compound; system; functional; remark; ¹⁷O quadrupolar coupling constant C_Q [MHz]
low-density amorphous InGaZnO₄ (4.75 g/cm³); O atom (bonded to 2 In and 1 Ga at 1.85 to 2.15 Å), pristine, quenched model 5; r2SCAN with semicore states; "such values missed their lab check; a learned potential made the glass"; 4.73